Q: What does r²SCAN give for Ag$_3$Cu$_3$Sn$_2$ (Pm) (-1% uniaxial strain along [001])?
A: The density of states within about 0.2 eV of the Fermi level is 0.246 states/eV per atom, the energy relative to the unstrained cell is 0.198 meV/atom and the uniaxial stress, positive in tension is -0.434 GPa.

Q: What does LDA give for Ir$_2$GeSi$_2$ (I4/mmm) (+2.25% biaxial strain in the (001) plane)?
A: The density of states within about 0.2 eV of the Fermi level is 0.463 states/eV per atom, the energy relative to the unstrained cell is 15.61 meV/atom and the mean in-plane stress, positive in tension is 6.680 GPa.